Computed values

Calculations on a surface O atom (bonded to 2 Hf; 0.1 Å below the adsorbate-free surface's top heavy atom) beside intact adsorbed SiMe3(NHSiMe3) on clean monoclinic HfO2(001) surface (adsorption density 0.95 nm⁻²) with r2SCAN+rVV10 (remark: the surface is metastable, as it has a lower form; at best metastable, as a reacted form is lower; a bond of the surface opens) yield a shortest O-Hf bond distance of 1.94 Å and a maximum O–Hf bond length of 2.03 Å.